First-principles data

| Compound | System | Method | Remark | Lowest-energy charge state with the Fermi level at the valence-band maximum of orthorhombic HfO2 [e] | Most stable charge state for E_F at the conduction band minimum of orthorhombic HfO2 [e] |
|---|---|---|---|---|---|
| oxygen-vacancy–chlorine complex near the interface of o-HfO2(100) grown on a-SiO2 | 0.7 Å into the orthorhombic HfO2 from interface 1 | HSE06 hybrid DFT | one site in one model; shallow levels aren't counted | 1 | -1 |
| an O vacancy near the interface of orthorhombic HfO2(100) on amorphous Al2O3 | 1.3 Å into the amorphous Al2O3 from interface 1, at a site bonded to 3 Al | TASK | one site in one model; shallow levels aren't counted; includes a wider rearrangement of the stack; a lower structure may be missing | 2 | 0.00 |